DFT results

Co3Cu (Immm)
functional: PBEsol
theoretical band gap: 0.00 eV

tetragonal Al2SiS (I-42d)
functional: TASK
theoretical band gap: 1.84 eV

Mg3CdO4 (Pmm2), on the lattice of Mg3ZnO4
functional: PBEsol
theoretical band gap: 1.00 eV

trigonal TaNb2N3 (P31m)
functional: vdW-DF2
theoretical band gap: 0.00 eV